With r2SCAN+rVV10, we obtain for O-deficient, La-doped monoclinic HfO2 (P21/c), 12.5% of cation sites holding La and 3.12% of O sites empty for charge neutrality (epitaxially strained to the (001) plane of the polar phase at 0% biaxial strain, in its own lowest-energy orientation, single Hf28La4O62 SQS) (remark: not checked against measurements) a total energy relative to the ferroelectric orthorhombic (Pca2_1) film of 4.1 meV per formula unit.
With PBEsol, we obtain for Sn-doped monoclinic ZrO2 (P21/c) with 6.25% of cation sites substituted (epitaxially strained to the (111) plane of the polar phase at +2% biaxial strain, in its own lowest-energy orientation, single Zr30Sn2O64 SQS) (remark: not checked against measurements) a total energy relative to the ferroelectric orthorhombic (Pca2_1) film of -13.3 meV per formula unit.
Calculations on monoclinic (P21/c) Hf0.5Zr0.5O2 with Mg on 3.12% of the cation sites and compensating vacancies on 1.56% of the O sites (clamped to the polar phase's (001) plane at +1% biaxial strain, in its own lowest orientation, one quasi-random Zr16Hf15MgO63 cell) with PBEsol (remark: not checked against measurements) yield a total energy relative to the ferroelectric orthorhombic (Pca2_1) film of -52.8 meV per formula unit.
With PBEsol, we obtain for antipolar orthorhombic (Pbca) ZrO2 (clamped to the polar phase's (101) plane at +1% biaxial strain, in its own lowest orientation) (remark: not checked against measurements) a total energy relative to the ferroelectric orthorhombic (Pca2_1) film of -7.6 meV per formula unit.